Simulation summary

Ba₂Mg₄Sn₃Ge in P-4m2 by optB88-vdW => density of states within about 0.4 eV of the Fermi level 0.291 states/eV per atom
Nb₈Al in Fmmm, Nb-site Zr (next to 2 Al and 12 Nb), 12.5% Zr-doped by SG4 => density of states within about 0.4 eV of the Fermi level 1.127 states/eV per atom
Hf₃S₂Te₄ in P3m1, Te-site As (site 1 of 4), on 1 of 16 sublattice sites by BEEF-vdW => density of states within about 0.4 eV of the Fermi level 0.206 states/eV per atom
Mn2FePdNi8 in Amm2 by WC => density of states within about 0.4 eV of the Fermi level 0.884 states/eV per atom, spin polarisation near the Fermi level -16.69 %, largest spin moment on one atom 3.330 μB
Pd₂Cd in P-1 by optPBE-vdW => density of states within about 0.4 eV of the Fermi level 0.505 states/eV per atom
In₅NAs₃Sb in R3m, Sb-site Se, on 1 of 4 sublattice sites by HSEsol => density of states within about 0.4 eV of the Fermi level 0.057 states/eV per atom
WMo₂VSe₈ in P3m1 by r2SCAN+rVV10 => density of states within about 0.4 eV of the Fermi level 0.114 states/eV per atom, spin polarisation near the Fermi level -21.72 %, largest spin moment on one atom 1.084 μB
Zr₅AlSn₃ in P6₃/mcm by HSE06 => density of states within about 0.4 eV of the Fermi level 0.512 states/eV per atom